Calculated properties

HSE06 run on H_i near the SiO2/4H-SiC(0001) and (000-1) interfaces (structure model 3), 4.7 Å into the 4H-SiC from interface 2, the C face, (000-1), of 4H-SiC against SiO2, bonded to 1 C at charge +1, bonded to 3 Si at charge -1 (remark: one site in one model; shallow levels aren't counted) finished: lowest-formation-energy charge state with the Fermi level at the valence band edge of 4H-SiC = 1 e, stable charge state at the CBM of 4H-SiC = -1 e